First-principles data

crystal & symmetry & case & theory & remark & result \\
\hline
Au4Sc3Zr & I4mm & - & rev-vdW-DF2 & - & N(E) within ~0.4 eV of EF 1.000 states/eV per atom \\
Sn2AgCu3Y4 & Cm & - & HISS & - & N(E) within ~0.4 eV of EF 0.527 states/eV per atom \\
SrBaO8 & C2 & - & vdW-DF2 & - & N(E) within ~0.4 eV of EF 1.178 states/eV per atom; E_mix (ref. BaO4 and SrO4, both C2/c) 9.423 meV/atom \\
Ag2O & Pnma & - & r²SCAN & - & N(E) within ~0.4 eV of EF 0.210 states/eV per atom \\
CuCo & P63/mmc & - & r²SCAN & - & N(E) within ~0.4 eV of EF 0.575 states/eV per atom; spin polarization near the Fermi level -49.24 %; largest local spin magnetic moment μ_spin 1.924 μ_B \\
InWO4 & P21/c & - & r²SCAN-L & - & N(E) within ~0.4 eV of EF 0.413 states/eV per atom \\
WC-type VN & P-6m2 & - & LDA & - & N(E) within ~0.4 eV of EF 0.242 states/eV per atom \\
Al6Pt4NbTa & I4/mmm & - & r²SCAN+rVV10 & - & N(E) within ~0.4 eV of EF 0.322 states/eV per atom \\
AlY2Mg & Immm & - & AM05 & - & N(E) within ~0.4 eV of EF 0.639 states/eV per atom \\
YMnCoGe2 & F222 & - & r²SCAN & - & N(E) within ~0.4 eV of EF 0.542 states/eV per atom; spin polarization near the Fermi level -21.27 %; max. Γ phonon freq. (computed cell) 277.2 1/cm; largest local spin magnetic moment μ_spin 3.566 μ_B \\
CdNS3 & R-3 & - & vdW-DF-cx & - & N(E) within ~0.4 eV of EF 0.168 states/eV per atom \\
Al8HfTi3 & P3m1 & - & r²SCAN+SOC & - & N(E) within ~0.4 eV of EF 0.409 states/eV per atom \\
TaNiPtZn & F222 & - & HSE06 & - & N(E) within ~0.4 eV of EF 0.504 states/eV per atom \\
Sn7Si9 & R3m & on the lattice of Ge7Si9 & SG4 & - & N(E) within ~0.4 eV of EF 0.172 states/eV per atom \\
TlWOI2Br2 & C2/m & - & rVV10 & - & N(E) within ~0.4 eV of EF 0.573 states/eV per atom; isotropic shear modulus μ (Hill approximation) 18.61 GPa; E_Hill 46.86 GPa; max. Γ phonon freq. (computed cell) 438.8 1/cm; E_mix (ref. WTlOBr4 and WTlOI4, both C2/m) 2.685 meV/atom; Voigt-Reuss-Hill Poisson ratio ν_VRH 0.259 \\
TiMoGeC3 & P3m1 & -0.8% biaxial strain in the (0001) plane & r²SCAN & - & N(E) within ~0.4 eV of EF 0.168 states/eV per atom; strain-induced change in total energy 1.870 meV/atom; avg. in-plane stress (+ = tension) -2.994 GPa \\
W2TiN3 & R32 & - & PBEsol & - & N(E) within ~0.4 eV of EF 0.323 states/eV per atom \\
Sr2Ca2Ru4Si3Ge & I4mm & - & PBEsol & - & N(E) within ~0.4 eV of EF 0.449 states/eV per atom; isotropic shear modulus μ (Hill approximation) 39.76 GPa; E_Hill 96.60 GPa; max. Γ phonon freq. (computed cell) 383.2 1/cm; E_mix (ref. SrCaRu2Ge2 and SrCaRu2Si2, both P4mm) -3.265 meV/atom; Voigt-Reuss-Hill Poisson ratio ν_VRH 0.215 \\
Ni4PdCo & P2/m & - & HSE06 & doubtful: the cell isn't fully relaxed & N(E) within ~0.4 eV of EF 0.330 states/eV per atom; spin polarization near the Fermi level -38.66 %; largest local spin magnetic moment μ_spin 2.442 μ_B \\
V4WMn & I-4m2 & - & SCAN & - & N(E) within ~0.4 eV of EF 0.840 states/eV per atom; spin polarization near the Fermi level 35.85 %; largest local spin magnetic moment μ_spin 3.487 μ_B \\
Bi6Ag3PtNi2 & R-3 & +0.5% biaxial strain in the (0001) plane & OFR2 & - & N(E) within ~0.4 eV of EF 0.408 states/eV per atom \\
Ir3Mg & Imm2 & - & r²SCAN & - & N(E) within ~0.4 eV of EF 0.516 states/eV per atom \\
RhIrBaB2 & F222 & - & PBEsol & doubtful: it relaxed to a cell whose proportions differ from the given one's by over 8% & N(E) within ~0.4 eV of EF 0.269 states/eV per atom \\
Sr3Ca3CoCu2Al3 & Cm & at 2 GPa & r²SCAN+rVV10 & - & N(E) within ~0.4 eV of EF 0.820 states/eV per atom \\